Simulation summary

orthorhombic PdTeCl (Pmmn) was studied in HSEsol, where its calculated minimum vertical gap between the valence and conduction bands equals 1.32 eV, its calculated Eg^SOC equals 0.90 eV, its crystallographic density Dx equals 5.61 g/cc and its decomposition energy (negative if stable) equals 22 meV per atom.
CsSb2O3Br (R3m) was studied in HSE06, where its calculated minimum vertical gap between the valence and conduction bands equals 4.51 eV.
Measurements on Tl2O (R-3m) find a density of 10.36 g/cm³ (rhombohedral). rhombohedral dithallium oxide (R-3m) was studied in r²SCANh, where its calculated minimum vertical gap between the valence and conduction bands equals 1.18 eV, its calculated Eg^SOC equals 1.06 eV, its crystallographic density Dx equals 9.79 g/cc and its decomposition energy (negative if stable) equals -94 meV per atom.
Within HSE06, trigonal CaScZrN3 (P3m1) is found to have a calculated minimum vertical gap between the valence and conduction bands of 2.23 eV.
Within HSE06, orthorhombic cerium orthotantalate is found to have a calculated minimum vertical gap between the valence and conduction bands of 3.03 eV.
Mg2MnO3 (P-3m1) was studied in r²SCANh, where its calculated minimum vertical gap between the valence and conduction bands equals 3.74 eV and its crystallographic density Dx equals 4.31 g/cc.
monoclinic Bi2AuO4I (C2/m) was studied in HSE06, where its calculated minimum vertical gap between the valence and conduction bands equals 2.55 eV.
orthorhombic ordered HfBr1.5Cl1.5 (Pmmn) was studied in HSE06, where its calculated minimum vertical gap between the valence and conduction bands equals 0.90 eV.
Within HSE06, orthorhombic PbTi2SnO6 (Pmm2) is found to have a calculated minimum vertical gap between the valence and conduction bands of 2.57 eV.
Within r²SCANh, Na4FeO4 (C2/c) is found to have a calculated minimum vertical gap between the valence and conduction bands of 1.63 eV and a crystallographic density Dx of 2.88 g/cc.
Within HSE06, monoclinic CuPd2F6 (P2_1/c) is found to have a calculated minimum vertical gap between the valence and conduction bands of 3.49 eV.
Within r²SCAN+U+rVV10, triclinic CaCrB2O5 (P-1) is found to have a calculated minimum vertical gap between the valence and conduction bands of 2.66 eV.